DFT results

| Compound | Case | Method | Remark | Reactive adsorption energy from the gas (negative if exothermic) [eV] |
|---|---|---|---|---|
| CoCp(CO)2 adsorbed on Ge(100)-(2×1), with one OH and one H on each dimer, and every OH on the same side of the row | coverage 0.78 per nm², reacted: CoC7H6O3 (with OH from the surface, on Ge) | r²SCAN+rVV10 | not checked against measurements; other products may be lower | -1.01 |
| hexafluorobutadiene adsorbed on bare monoclinic HfO2(001) | coverage 0.95 per nm², reacted: split into C4F4 (on Hf and O) and 2 × F (on Hf), 2 C-F bonds opened | r²SCAN+rVV10 | not checked against measurements; the surface is metastable, as it has a lower form; other products may be lower | -6.03 |